Simulation summary

According to HSE, Pb3Ti2O7 (space group I4/mmm, #139) (remark: or more) has an effective mass m* of electrons along the axis of largest mass from the HSE06 hybrid functional of 50 m0. At the HSE level, La4AgO7 (space group C2/m, #12) (remark: or more, without spin-orbit coupling) shows an effective mass m* of electrons along the axis of largest mass from the HSE06 hybrid functional of 50 m0.